First-principles data

## Zn-doped GaSb (10^19.82 cm⁻³) grown at 450 °C with an anion share of 0.5
VASP (PBEsol) results
log10 of the holes per cm³: 19.82
log10 of the compensating charge per cm³: 13.14
supersaturation: -0.376 eV

## YInF₆ in P-6, No. 174, (10-10) facet, against: GaAs
r2SCAN+rVV10 results
semilocal ionisation energy: 9.97 eV
semilocal electron affinity: 4.26 eV

## ZrCu₂P₂ in P-3m1, No. 164, (0001) facet
r2SCAN+rVV10 results
work function: 4.6 eV

## La₂C₂Te in C2/m, No. 12, element: C
r2SCAN, with a core hole results
mean C 1s binding energy with a core hole: 282.50 eV
range of the C 1s binding energies over the sites: 0.00 eV

## Cs₂PdBr₄ in P4/mmm, No. 123
an optimally tuned hybrid with spin-orbit coupling results
computed band gap: 4.6 eV

## (001)-oriented silicon surface with 3 N and 2 O as extra atoms (structure no. 006973)
Our DFT code (PBEsol) results
energy from the start: 0.61 eV

## YZr₂Mo₆ in P-3m1, No. 164
PBE results
net moment: 0.0 μB per atom

## La₂Ag in I4/mmm, No. 139, (001) facet
RPBE results
adsorption energy of N by RPBE: -1.71 eV

## HfO2: monoclinic HfO2 with 2 F and 1 N added, and 2 O removed, in charge state −1, structure 676e1d
Our DFT code (PBEsol) results
energy from the start: 0.29 eV

## LiAlS₂ in P3m1, No. 156
HSE06 results
computed band gap: 2.7 eV

## CsGdTe4 in P4/nbm
r2SCAN+rVV10 results
net moment: 0.0 μB per atom

## GaAs, doped with 10^19.35 cm⁻³ Be, grown at 600 °C with anion share 0.7
HSE (33% exact exchange) defect energies with PBEsol corrections in mass action results
log10 of the holes per cm³: 19.35
log10 of the compensating charge per cm³: 15.58

## BaAuSb in P6₃/mmc, No. 194, (0001) facet
r2SCAN+rVV10 results
surface energy: 0.9 J/m²

## Ba₂SrPd₂ in R-3, No. 148
r2SCAN results
net moment: 0.0 μB per atom

## Ba₂Pd₂Zn in C2/c, No. 15, (100) facet
r2SCAN results
surface energy: 0.5 J/m²

## HfN gate on 2.1 nm HfO₂ with a 0.5 nm SiO₂ interfacial layer and an oxygen plane incorporating 2 C and 1 N
PBEsol interface line-up with HSE06 oxide band edges results
effective work function: 4.38 eV

## perovskite KMgF3 in Pm-3m, (110) surface
r2SCAN results
surface energy: 0.9 J/m²

## Zr3Mo2Si3 in P63/mcm
r2SCAN results
volume: 17 Å³ per atom

## GdCoGa₂ in Cmmm, No. 65
r2SCAN results
energy of formation: -0.5 eV per atom

## Cs₅GdO₄ in P2₁/m, No. 11
r2SCAN results
density: 5.40 g/cm³
energy above competing phases: 14 meV/atom
cohesive energy: 3.66 eV/atom

## Ba₆Ta₂O₁₁ in Cm, No. 8
r2SCAN results
net moment: 0.0 μB per atom

## Na2Au in I4/mcm, (100) surface
PBE results
surface energy: 0.4 J/m²

## ScTi in P4/mmm, No. 123
r2SCAN results
largest atomic moment: 1.43 μB
magnetisation: 0.00 T
size of the spin polarisation at Fermi level: 0.0 %
lead of parallel spins over the best other order: -150 meV per magnetic atom

## TiRe (B₂) with Re richness of 0
Our DFT code (PBE, five facets) results
mean surface energy: 1.54 J/m²
share of the leading facets: 94.4 %
mean surface stress: 0.463 N/m